ωB97X-D3(BJ) predicts that gaseous CoI2⁻ (triplet, anion of: cobalt diiodide) has a centre-to-ligand Co–I distance of 2.482 Å and an I–Co–I angle of 180 °.
ωB97X-D3(BJ) predicts that gaseous CoI(CO)2⁻ (doublet, anion of: dicarbonyliodocobalt) has a distance between Co and I of 2.520 Å, a centre-to-ligand Co–C distance of 1.763 Å, a C–Co–C angle of 98 °, a θ$_{min}$(C–Co–I) of 131 ° and a largest angle subtended at Co by C and I of 132 °.